DFT results

Formula & Space group & Case & Theory & Remark & b(⁹¹Zr) (axial hf coupling, A∥ = a + 2b) [MHz] \\
\hline
hafnium zirconate & Pc, #7 & V$_{\mathrm{O}}$-La$_{\mathrm{Hf}}$ complex, polar orthorhombic phase, Hf and Zr in alternate (001) planes, charge -2, spin 1/2, on the O site with 2 Hf and 1 Zr at a mean 2.11 Å, about C1 symmetry, nucleus: Zr with 6 O at 2.05 to 2.38 Å, 5.06 Å from the atom with the most spin & PBEsol on HSE06 geometries & hardly checked against measurements for such a metal; the orbital term is left out, and may be large; the isotropic part lacks core polarization & 1.66 \\
baddeleyite (zirconium(IV) oxide) & - & Nb$_{\mathrm{Zr}}$-F$_{\mathrm{O}}$ complex, charge +1, spin 1/2, on the O site with 3 Zr at a mean 2.09 Å, about C1 symmetry, nucleus: Zr with 7 O at 2.05 to 2.26 Å, 3.4 Å from the atom with the most spin & HSE06 & hardly checked against measurements for such a metal; the isotropic part lacks core polarization & -0.62 \\
zirconium(IV) silicate & I4$_{1}$/amd, #141 & H$_{\mathrm{i}}$-Al$_{\mathrm{Si}}$ complex, charge -1, spin 1/2, about C1 symmetry, nucleus: Zr with 8 O at 2.17 to 2.34 Å and 1 H at 2.49 Å, with the most spin & r2SCAN on HSE06 geometries & hardly checked against measurements for such a metal; this charge is never the stable one; the orbital term is left out, and may be large; the isotropic part lacks core polarization; in a test radical the isotropic part was over 25% off the all-electron value & 21.6 \\